Calculated properties

Formula	System	Functional	Remark	Vertical ionization energy [eV]	Adiabatic ionization potential [eV]
gaseous Al(MeCp)Me2	name: dimethyl(methylcyclopentadienyl)aluminium	B2GP-PLYP-D3(BJ)//ωB97X-D3(BJ)	not checked against measurements	7.92	7.66